HSE gives a thin film exposing the (001) face of AgYS2 (about 12 Å thick (on the ordered crystal's own axes)) a calculated smallest direct gap of 2.808 eV.
PET-OMAD-S (machine-learned potential) predicts that Ca5PdAu4 (P4/mmm) has a min. optical phonon freq. at Γ (imag. as negative) of 32.47 cm⁻¹.
r²SCAN gives a neutral Ba vacancy in BaLaCuS2Se (Cmcm) (36-atom cell) an average outward relaxation of the first-neighbor shell around the defect of 0.089 Å and a maximum displacement of a host atom from its unrelaxed position of 0.115 Å.
LDA+SOC gives substitutional cadmium on the indium site in InNi4U (F-43m, cubic) (1 in 4) a maximum spin magnetic moment on a single atom of 0.031 μB.
GGA-PBEsol gives YScTe4 (C2/c) an atomic volume of 27.6 Å³/atom.
r²SCAN predicts that an Y5LaAs6(010) slab (C2/m, monoclinic) (18.5 Å film) has a mean nearest-neighbor separation of 2.880 Å, an extent of the slab's atomic coordinates along the surface normal of 16.86 Å and a shortest interatomic distance d_min of 2.792 Å.
r²SCAN predicts that substitutional sulfur on the bromine site in Cu2BeBr4 (I-42m, tetragonal) (1 in 20) has a substitution energy of 0.78 eV.
HSE gives a NiNb2Ge2(001) slab (C2/m, monoclinic) (8.2 Å film) (remark: doubtful: it includes the strain energy of another functional's geometry) a specific surface energy of 2.07 J m⁻².
HSE predicts that substitutional oxygen on the fluorine site (2-fold site) in Tl2AgNaF6 (R3, rhombohedral) (1 in 18) has a calculated largest spacing between adjacent energy levels near the Fermi level of 2.217 eV, a calculated HOMO-LUMO gap of 2.217 eV, a total magnetization of the cell of 1 μB and a maximum spin magnetic moment on a single atom of 0.510 μB.
GGA-PBEsol gives the (001) surface of LaAl3O6 (C2/c) (8.2 Å film) an EA of 2.90 eV.
HSE gives OsK2CsO4 (I-4m2, tetragonal) a calculated energy band gap of 0.00 eV.
r2SCAN+D3(BJ) predicts that substitutional phosphorus on the oxygen site in H4CdCN2OCl2 (P-1, triclinic) (1 in 4) has a calculated HOMO-LUMO gap of 1.472 eV.
GGA-PBEsol predicts that PtZr2Si2Ge (Pmn21, orthorhombic) has a min. optical phonon freq. at Γ (imag. as negative) of 87.89 cm⁻¹.
HISS gives the (110) surface of MgSc5Ni4 (P4/mmm) (6.7 Å film) a calculated energy band gap of 0.00 eV.
MACE-MPA-0 (machine-learned potential) predicts that Cd4Mg2S4TeSe (Cm, monoclinic) has a bulk modulus of 46 GPa.
HSE gives the (11-20) surface of LiNbO2 (lithium niobite) (R3m, rhombohedral) (10.1 Å film) a calculated smallest direct gap of 1.008 eV.
GGA-PBEsol gives the (001) surface of YPd2Ga (Pnma) (8.3 Å film) a DOS near EF (about ±0.2 eV) of 0.510 states/eV per atom.
SevenNet-0 (machine-learned potential) predicts that a neutral yttrium vacancy defect in In3Sc2YN6 (P4/mmm, tetragonal) (48-atom cell, from the pure elements) has a formation energy E_f of 5.53 eV.
HISS gives the (10-11) surface of RaAs2O6 (P-31m) (3.5 Å film) an EA of 2.19 eV.
HSE gives substitutional lithium on the silver site (next to 10 Ag and 2 Al) in AlAg2 (P2/m, monoclinic) (1 in 16) a substitution energy of -0.60 eV.
HSE predicts that the (11-20) surface of Al3BN2P2 (P3m1) (6.6 Å film) has an ionization potential (IP) of 5.65 eV.
vdW-DF-cx gives Au substituting for Pd (site 2 of 2) in Pd2NiAg3Sn2 (Pm) (1 in 8) (remark: doubtful: it includes the strain energy of another functional's geometry) a substitution energy of 0.49 eV.
r2SCAN+rVV10 predicts that a Ni3Ru4(001) slab (C2/m, monoclinic) (22.8 Å film) has a work function of 4.78 eV.
GGA-PBEsol predicts that the (001) surface of BiMnO3 (Pnma) (10.8 Å film) has a net magnetization of 0.80 μ_B/atom.
optB86b-vdW gives Co2FeSiGe (Pmma, orthorhombic) a net magnetization of 0.44 μ_B/atom.
HSE06+D3 gives TeP2O6F2 (P-3, trigonal) an atomic volume of 14.6 Å³/atom.
r²SCAN predicts that Cd substituting for Al in Ga5AlP2Sb4 (P3m1) (1 in 4) has a substitution energy of 0.82 eV.
HISS gives neutral cadmium on the mercury site (site 1 of 2) in Zn3Hg2CdSe6 (Pmm2, orthorhombic) (24-atom cell) a calculated largest spacing between adjacent energy levels near the Fermi level of 1.663 eV and a calculated HOMO-LUMO gap of 1.663 eV.
GGA-PBEsol predicts that ordered MgZn2In0.5Ga1.5O6 (Pm, monoclinic) has a formation energy from the elements of -1.81 eV atom⁻¹.
HSE predicts that Pb substituting for Bi in Li2AgBiCl6 (R3) (1 in 4) has a calculated largest spacing between adjacent energy levels near the Fermi level of 3.688 eV and a calculated HOMO-LUMO gap of 0.000 eV.
DFT-LDA gives substitutional germanium on the gallium site (site 2 of 2) in defect chalcopyrite manganese gallium selenide (10% Ge) a total magnetization of the cell of 24 μB and a maximum spin magnetic moment on a single atom of 4.641 μB.
SevenNet-l3i5 (machine-learned potential) gives a neutral scandium vacancy defect in BiZn2ScO6 (R3, rhombohedral) (40-atom cell, from the pure elements) a formation energy E_f of 12.18 eV.